CoZrSi3 (Cmmm)
functional: GGA-PBEsol
volume: 14.7 Å³ per atom

RuSc4Mg3 (P4/mmm), neutral Ar(i) defect, 32-atom cell, from the pure elements
functional: r2SCAN+SOC
remark: doubtful: it includes the strain energy of another functional's geometry
formation energy: 5.23 eV

ZnMg2O3 (010) surface (Ama2), 11.9 Å film
functional: HISS
electron affinity: 2.67 eV

Cu10PtAg (I4/mmm)
functional: r²SCAN
density: 10.56 g/cm³
mean distance to the nearest neighbour: 2.517 Å
lattice constant a: 3.820 Å
lattice constant c: 20.22 Å
mean distance from Ag to its 12 nearest neighbours: 2.676 Å
mean distance from Pt to its 12 nearest neighbours: 2.676 Å

WMo2Ru3 (P-6m2), neutral Mo-on-W antisite, 54-atom cell, from the pure elements
functional: vdW-DF2
remark: doubtful: it includes the strain energy of another functional's geometry
formation energy: -0.14 eV

CoIr (100) surface (Pnma), 9.1 Å film
functional: HISS
density of states within about 0.2 eV of the Fermi level: 0.226 states/eV per atom
spin polarisation near the Fermi level: -9.17 %
largest spin moment on one atom: 2.480 μB

Nb2Ta2HfC5 (C2/m), neutral V(C) defect (next to 1 Hf, 3 Nb and 2 Ta), 30-atom cell, from the pure elements
functional: r²SCAN
formation energy: 0.70 eV

AlInMgTe4 (I-4), Ti(In) defect, 1 in 5
functional: HSE
remark: doubtful: it includes the strain energy of another functional's geometry
substitution energy: -0.32 eV